According to r²SCAN, ZnZr<sub>2</sub> (Cmcm) has a hyperbolic window width of 0.00 eV and an average interband ε₂ between 800 and 2500 nm of 49. At the r²SCAN level, Zr6IrPd (I4/mmm) shows a hyperbolic window width of 0.00 eV and an average interband ε₂ between 800 and 2500 nm of 54. According to r²SCAN, Al<sub>2</sub>CuIr (Cmme) has a hyperbolic window width of 0.00 eV and an average interband ε₂ between 800 and 2500 nm of 6.8. According to r²SCAN, YRh2Ga2 (I4/mmm) has a hyperbolic window width of 0.00 eV and an average interband ε₂ between 800 and 2500 nm of 24.